First-principles data

AlCrMn$_{2}$N (P4/mmm) by rSCAN => N(E) within ~0.2 eV of E$_{F}$ 0.601 states/eV per atom, spin polarization near the Fermi level -16.95 %, maximum atom-resolved spin moment 2.508 Bohr magnetons
hcp Ir by LDA => N(E) within ~0.2 eV of E$_{F}$ 1.111 states/eV per atom
Li2H2SbCl (Pm) by TASK => theoretical lowest direct bandgap 1.153 eV
SSe$_{3}$W$_{2}$, 2D form by HSE06@PBE => conduction band minimum below the vacuum level 3.30 eV
Li2LuInO4 (I-4m2), on the lattice of Li2ScInO4 by PBEsol (remark: without LO-TO splitting) => highest-frequency Γ mode without LO–TO splitting 599 1/cm
Ti3Mo4 (C2/m) by PBE => volume 16.0 Å3/atom
Al$_{10}$Co$_{3}$PtRh (Pm) by PBEsol => N(E) within ~0.4 eV of E$_{F}$ 0.429 states/eV per atom
C$_{2}$Fe$_{2}$Ni (Pnnm) by PBE => maximum atom-resolved spin moment 1.920 Bohr magnetons